Simulation summary

[DFT-r2SCAN] ScVIr5SnB2 (space group Pmc21): net moment = 0.00 μB/atom
[DFT-PBEsol] NbMnGe (space group P-62m, hexagonal): bulk modulus = 183 GPa
[DFT-r2SCAN] ordered HfTe0.5Se0.5 (space group P-6m2, hexagonal): bulk modulus = 121 GPa
[G0W0 from r²SCAN, before the exciton] Li4Si3(BF4)4F12 (space group R3, rhombohedral): calculated band gap by G0W0, before the exciton = 13.49 eV
[r²SCAN+DMFT at 600 K with a fixed double counting, paramagnetic] NbPS (space group Immm, orthorhombic): paramagnet's gap by DMFT = 0.0 eV, mass enhancement by DMFT = 1.07, electronic heat capacity coefficient γ by DMFT, per formula unit = 3.1 mJ/(mol K²), largest instantaneous local moment along one axis by DMFT = 1.65 μB, paramagnet's largest lasting local moment along one axis by DMFT = 0.05 μB; vs measured: band gap 0 eV (a metal, no gap)
[r²SCAN+DMFT at 600 K with a fixed double counting, paramagnetic] Ti12Mn12N5 (space group F-43m, cubic), double counting: fixed, bands: r2scan, kelvin: 600: paramagnet's gap by DMFT = 0.0 eV, paramagnet's largest lasting local moment along one axis by DMFT = 1.13 μB, largest instantaneous local moment along one axis by DMFT = 2.35 μB
[DFT-HSE06] LiLa4MoRe2O12 (space group P-1, triclinic): volume = 12.8 Å³/atom
[DFT-r2SCAN] Th4Mn2Ni8Be3Si3As4N4 (space group I4/mmm): bulk modulus = 114 GPa